{"formula": "non-crystalline In-Zn oxide of metal composition In:Zn = 5:1", "case": "O atom (bonded to 3 In and 1 Zn; to 2 In and 2 Zn without the defect; 2.86 Å from the defect) at an O vacancy holding one H (charge +1; as H on metal; the missing O was bonded to 4 In and 1 Zn; nearest metals Zn at 1.9 Å, In at 2.4 Å, In at 2.6 Å, In at 2.8 Å and In at 2.8 Å)", "xc": "HSE06 on r²SCAN geometries", "remark": "such values missed their lab check; a learned potential made the glass", "quadrupole coupling C_Q of ¹⁷O [MHz]": -2.50}